1. orthorhombic Ru$_{3}$Cu in Pmm2, orthorhombic: PET-OMat-S (machine-learned potential) mean atomic volume 13.4 Å³/atom
2. monoclinic ordered GeSe$_{0.5}$Te$_{0.5}$ in P2$_{1}$/m, monoclinic, strained +3.6% in shear between [010] and [100]: HSE06@PBE computed minimum direct energy gap 0.482 eV
3. InGa2P3 in P3m1, +1.5% biaxial strain in the (0001) plane, other dimensions held: PBEsol+D3(BJ) hole effective mass m$_{h}$* harmonically averaged over directions 0.184 m_0, E(ε) − E(0) 5.844 meV per atom, avg. in-plane stress (+ = tension) 2.826 GPa
4. beta-magnesium arsenide, under biaxial strain of +2% in the (10$\bar{1}$0) plane, other dimensions fixed: GW (G0W0@PBE) computed minimum direct energy gap 1.455 eV [experimental value: unstrained Mg3As2 (cubic, Ia-3): band gap = 2.6 eV]